DFT-r2SCAN run on LaAu4Al8Si (P4mm) finished: 5d orbital population per La atom (occupied states) = 2.3, barycentre of the filled part of the La 5d band referenced to the Fermi energy = -2.75 eV, 4f orbital population per La atom (occupied states) = 0.2, barycentre of the filled part of the La 4f band referenced to the Fermi energy = -1.88 eV, 5d orbital population per Au atom (occupied states) = 9.5, barycentre of the filled part of the Au 5d band referenced to the Fermi energy = -6.22 eV
DFT-r2SCAN run on Hf-Ni-Ga compound Hf2NiGa3 (#8) finished: 5d orbital population per Hf atom (occupied states) = 3.1, barycentre of the filled part of the Hf 5d band referenced to the Fermi energy = -2.32 eV, 3d orbital population per Ni atom (occupied states) = 8.8, barycentre of the filled part of the Ni 3d band referenced to the Fermi energy = -2.07 eV, 4s orbital population per Ga atom (occupied states) = 1.0, barycentre of the filled part of the Ga 4s band referenced to the Fermi energy = -7.28 eV
DFT-r2SCAN run on Sr-Mg-Cu-Zn compound SrMgCu2Zn2 (#164) finished: 3d orbital population per Cu atom (occupied states) = 9.9, barycentre of the filled part of the Cu 3d band referenced to the Fermi energy = -3.05 eV, 3d orbital population per Zn atom (occupied states) = 10, barycentre of the filled part of the Zn 3d band referenced to the Fermi energy = -7.38 eV
DFT-r2SCAN run on K4GeO3(NH2)2 (#14) finished: 3p orbital population per K atom (occupied states) = 6.0, K 3p-band center vs. VBM (occupied states) = -12.59 eV, 4s orbital population per Ge atom (occupied states) = 0.6, Ge 4s-band center vs. VBM (occupied states) = -6.65 eV, 4p orbital population per Ge atom (occupied states) = 1.1, Ge 4p-band center vs. VBM (occupied states) = -3.35 eV
r2SCAN+rVV10 run on Y-Au-Bi compound YAuBi2 (#129) finished: 6p orbital population per Bi atom (occupied states) = 3.4, barycentre of the filled part of the Bi 6p band referenced to the Fermi energy = -3.06 eV
r2SCAN+U run on indium chromium vanadium oxide In2CrVO6 (#146) finished: 3d orbital population per V atom (occupied states) = 3.1, V 3d-band center vs. VBM (occupied states) = -2.18 eV, 2p orbital population per O atom (occupied states) = 5.0, O 2p-band center vs. VBM (occupied states) = -3.94 eV
DFT-r2SCAN run on Hf2N2S (#71) finished: 5d orbital population per Hf atom (occupied states) = 2.0, Hf 5d-band center vs. VBM (occupied states) = -3.52 eV, 2p orbital population per N atom (occupied states) = 4.2, N 2p-band center vs. VBM (occupied states) = -2.91 eV, 3p orbital population per S atom (occupied states) = 4.8, S 3p-band center vs. VBM (occupied states) = -2.68 eV
r2SCAN+U run on chromium vanadium oxide CrVO5 (#62) finished: 3d orbital population per Cr atom (occupied states) = 3.9, Cr 3d-band center vs. VBM (occupied states) = -5.18 eV, 3d orbital population per V atom (occupied states) = 2.9, V 3d-band center vs. VBM (occupied states) = -3.45 eV, 2p orbital population per O atom (occupied states) = 4.7, O 2p-band center vs. VBM (occupied states) = -3.73 eV
r2SCAN+rVV10 run on Na2UGeTe4 (P2/m) finished: 6d orbital population per U atom (occupied states) = 2.5, 5f orbital population per U atom (occupied states) = 2.9, U 5f-band center vs. VBM (occupied states) = -0.81 eV, 4s orbital population per Ge atom (occupied states) = 1.9, Ge 4s-band center vs. VBM (occupied states) = -6.90 eV, 4p orbital population per Ge atom (occupied states) = 2.0
DFT-r2SCAN run on ScPdAgAl (F-43m) finished: 3d orbital population per Sc atom (occupied states) = 1.8, barycentre of the filled part of the Sc 3d band referenced to the Fermi energy = -2.41 eV, 4d orbital population per Pd atom (occupied states) = 9.3, barycentre of the filled part of the Pd 4d band referenced to the Fermi energy = -3.50 eV, 4d orbital population per Ag atom (occupied states) = 9.7, barycentre of the filled part of the Ag 4d band referenced to the Fermi energy = -5.75 eV
r2SCAN+rVV10 run on Ca3AgSn3Bi2 (P-62m) finished: 4d orbital population per Ag atom (occupied states) = 9.8, barycentre of the filled part of the Ag 4d band referenced to the Fermi energy = -5.48 eV, 5s orbital population per Sn atom (occupied states) = 1.7, barycentre of the filled part of the Sn 5s band referenced to the Fermi energy = -7.04 eV, 5p orbital population per Sn atom (occupied states) = 3.0, barycentre of the filled part of the Sn 5p band referenced to the Fermi energy = -2.76 eV
r2SCAN+U run on manganese tin molybdenum oxide MnSnMoO6 (#102) finished: 4d orbital population per Mo atom (occupied states) = 3.4, Mo 4d-band center vs. VBM (occupied states) = -4.46 eV, 2p orbital population per O atom (occupied states) = 5.0, O 2p-band center vs. VBM (occupied states) = -3.60 eV
r2SCAN+U run on BaLaFeTiO6 (#216) finished: 3d orbital population per Fe atom (occupied states) = 5.6, Fe 3d-band center vs. VBM (occupied states) = -5.53 eV, 3d orbital population per Ti atom (occupied states) = 1.9, Ti 3d-band center vs. VBM (occupied states) = -3.27 eV, 2p orbital population per O atom (occupied states) = 5.1, O 2p-band center vs. VBM (occupied states) = -2.27 eV
r2SCAN+rVV10 run on SrLaAuSe3 (Pnma) finished: 5d orbital population per La atom (occupied states) = 1.9, 4f orbital population per La atom (occupied states) = 0.2, La 4f-band center vs. VBM (occupied states) = -1.27 eV, 5d orbital population per Au atom (occupied states) = 9.6, Au 5d-band center vs. VBM (occupied states) = -3.70 eV, 4p orbital population per Se atom (occupied states) = 4.9
r2SCAN+U run on strontium molybdenum trioxide (#123) finished: 4d orbital population per Mo atom (occupied states) = 3.9, barycentre of the filled part of the Mo 4d band referenced to the Fermi energy = -4.47 eV, 2p orbital population per O atom (occupied states) = 5.1, barycentre of the filled part of the O 2p band referenced to the Fermi energy = -4.63 eV
DFT-r2SCAN run on Zn-Ga-Sn compound Zn3Ga2Sn (#12) finished: 3d orbital population per Zn atom (occupied states) = 10, barycentre of the filled part of the Zn 3d band referenced to the Fermi energy = -7.83 eV, 4s orbital population per Ga atom (occupied states) = 1.4, barycentre of the filled part of the Ga 4s band referenced to the Fermi energy = -5.95 eV, 4p orbital population per Ga atom (occupied states) = 2.4, barycentre of the filled part of the Ga 4p band referenced to the Fermi energy = -3.80 eV